First-principles data

Formula, Case, Functional, Remark, on-site spring constant k_min of lithium in the most compliant direction [eV/Å²], on-site force constant of Li along the intermediate principal axis [eV/Å²], Li self-force constant along the stiffest principal axis [eV/Å²]
4H-SiC, "lithium incorporated on the carbon sublattice (Li(C)), 4H structure, lithium shifted off the quasicubic carbon site to an interstitial-like position next to the vacancy, charge state +1", GGA-PBEsol, "from a small supercell, whose images affect the defect strongly; sensitive to a small gap between the defect's levels", 7.6, 13.3, 13.8